{"formula": "HfZrSnS6", "sg": "R3", "xc": "LDA", "calculated smallest direct gap [eV]": 0.879}
{"formula": "Ba2MgS2I2", "sg": "I4/mmm", "xc": "MGGAC", "calculated smallest direct gap [eV]": 3.597}
{"formula": "LiSrP", "sg": "P-6m2", "case": "-1.2% (11-20) biaxial strain", "xc": "GGA-PBEsol", "calculated smallest direct gap [eV]": 1.007}
{"formula": "YTlGeBr6", "sg": "P312", "xc": "SOGGA11-X", "calculated smallest direct gap [eV]": 5.910}
{"formula": "RbCa2Cl5", "sg": "Immm", "case": "[010]–[100] shear strain: +1.2%", "xc": "DD-r2SCANH+SOC", "calculated smallest direct gap [eV]": 8.069}
{"formula": "LiBeAs", "sg": "P63mc", "xc": "HSE12", "calculated smallest direct gap [eV]": 2.717}
{"formula": "MgHg4STe4", "sg": "I-4m2", "case": "pressure: 6 GPa", "xc": "r²SCAN", "calculated smallest direct gap [eV]": 0.394}
{"formula": "zirconium trisulfide", "sg": "P21/m", "case": "(001) in-plane biaxial strain of -3.6%, no out-of-plane cell relaxation", "xc": "GFN1-xTB (tight binding)", "remark": "doubtful: it relaxed to a cell whose proportions differ from the given one's by over 8%", "calculated smallest direct gap [eV]": 0.940, "observed": "unstrained ZrS3 (ZrSe3 type, P21/m): smallest direct gap 2.57 eV (single crystal, E perpendicular to b, optical absorption)"}
{"formula": "Li6NI3", "sg": "P-3m1", "xc": "HSE06", "calculated smallest direct gap [eV]": 3.146}
{"formula": "SrHOI", "sg": "P63mc", "case": "(0001) in-plane biaxial strain of -3%, no out-of-plane cell relaxation", "xc": "N12-SX", "calculated smallest direct gap [eV]": 4.722}
{"formula": "emplectite CuBiS2", "case": "pressure: 3 GPa", "xc": "r2SCAN+D3(BJ)-ATM", "calculated smallest direct gap [eV]": 0.955, "observed": "CuBiS2 (Pnma) at ambient pressure: band gap 1.65 eV"}
{"formula": "bismuth arsenate", "sg": "I41/a", "case": "-1.5% (110) biaxial strain", "xc": "r2SCAN0", "calculated smallest direct gap [eV]": 5.542}
{"formula": "La2ZnPtO6", "sg": "R-3", "xc": "HSE06", "calculated smallest direct gap [eV]": 3.502, "hole mass (harmonic mean over directions) [m_e]": 1.847}
{"formula": "zinc germanium nitride", "sg": "R-3m", "case": "-1% (10-10) biaxial strain", "xc": "HLE17", "calculated smallest direct gap [eV]": 1.735, "observed": "unstrained ZnGeN2 (orthorhombic, Pna21): band gap 3.3 eV (direct)"}
{"formula": "sphalerite-type cadmium selenide", "case": "-3% strain applied along the [110] axis", "xc": "PBE0", "calculated smallest direct gap [eV]": 2.042, "energy relative to the unstrained cell [meV/atom]": 3.963, "uniaxial stress, positive in tension [GPa]": -1.460, "observed": "unstrained CdSe (sphalerite, F-43m): band gap 1.7 eV (300 K, direct)"}
{"formula": "zinc-blende gallium arsenide", "case": "+3.6% strain applied along the [111] axis", "xc": "SG4", "calculated smallest direct gap [eV]": 0.192, "observed": "unstrained GaAs (F-43m): band gap 1.42 eV (300 K, bulk)"}